First-principles data

HSEsol gives the (100) surface plane of magnesium cadmium zinc oxide MgCdZn<sub>2</sub>O<sub>4</sub> (I-4m2, tetragonal) (6.6 Å thick) (remark: doubtful: it includes the strain energy of another functional's geometry) a surface energy γ of 0.75 J m-2.

r2SCAN gives Si at the In position (site 2 of 2) in intermetallic Ti<sub>12</sub>AgIn<sub>3</sub> (P4/mmm, tetragonal) (1 out of 6) an a of 4.121 Å, a length of lattice vector c of 16.34 Å, an average bond length at the dopant site (12 nearest neighbors) of 2.822 Å and a relative change in volume per atom of -1.870 %.

r2SCAN gives the (110) surface plane of FeN<sub>4</sub> (iron tetranitride) (P-1, triclinic) (7.1 Å thick) an average nearest-neighbor distance of 1.428 Å, a z<sub>max</sub> − z<sub>min</sub> of the slab's atomic positions of 6.249 Å and a minimum nearest-neighbour distance of 1.272 Å.

r2SCAN gives Cu at the Co position in cobalt aluminum silicide CoAlSi (F-43m, cubic) (1 out of 8) a substitutional energy of 0.22 eV.

rMS-RPBEl predicts that intermetallic HfRh<sub>2</sub>Cu (P4/mmm, tetragonal) has a DOS near E<sub>F</sub> (about ±0.4 eV) of 0.831 states/eV per atom.

r2SCAN gives the yttrium rhodium arsenide YRh<sub>2</sub>As<sub>2</sub> (P4/nmm, tetragonal) an E<sub>f</sub> of -0.97 eV per atom.

LDA predicts that the (10-10) surface of Y3AuAl3Si2 (P-62m) (17.9 Å film) (remark: doubtful: it includes the strain energy of another functional's geometry) has a surface energy γ of 1.32 J m-2.

PET-OMat-S (machine-learned potential) predicts that intermetallic Ti<sub>4</sub>Pd<sub>4</sub>Zn (I4/mmm, tetragonal) has an elastic modulus C<sub>44</sub> of 55.58 GPa, a Poisson's ratio from the Hill-averaged bulk and shear moduli of 0.372, a longitudinal acoustic velocity (polycrystalline average) of 4.782 km s⁻¹, an aggregate shear-wave velocity V<sub>S</sub> of 2.161 km s⁻¹ and a θ<sub>D</sub> from the mean sound velocity of 290.4 K.

PBEsol+D3 predicts that Al<sub>2</sub>B<sub>2</sub>P<sub>3</sub>As(11-20) surface (P3m1, trigonal) (8.8 Å thick) has a CBM depth below vacuum of 4.13 eV.

HSE06 gives the (11-20) surface of HgGaSbTe (R3m) (6.6 Å film) an ionisation energy of 5.26 eV.

MEAM (force field) predicts that intermetallic Ag<sub>5</sub>Cu<sub>4</sub>(010) surface (Fmmm, orthorhombic) (8.1 Å thick) has a surface energy γ of 1.04 J m-2.

GW (G₀W₀@PBEsol) predicts that SnS<sub>2</sub> (stannic sulfide) (R-3m, rhombohedral) has a theoretical largest E<sub>g</sub> near the Fermi energy of 2.146 eV and a theoretical ε(lowest unoccupied) − ε(highest occupied) of 2.146 eV. Experimentally, SnS2 (P-3m1) has a band gap of 2.28 eV (single crystal, 300 K, indirect, XPS and IPES).

r2SCAN predicts that Sc substituting for Ti in Ti2MoCo (Fm-3m) (1 in 16) has a DOS near E<sub>F</sub> (about ±0.4 eV) of 0.934 states/eV per atom.

PBEsol gives the silver copper indium sulfide Ag<sub>2</sub>CuInS<sub>4</sub> (I-4, tetragonal) a bulk modulus B of 73 GPa.

r2SCAN gives the (100) surface plane of bismuth indium selenide BiInSe<sub>3</sub> (Pnma, orthorhombic) (4.9 Å thick) a surface energy γ of 0.23 J m-2.

LDA predicts that Bi<sub>3</sub>As<sub>5</sub>Se<sub>12</sub> (Pm, monoclinic) has a directional harmonic mean hole mass ⟨1/m<sub>h</sub>*⟩⁻¹ of 0.940 m_e.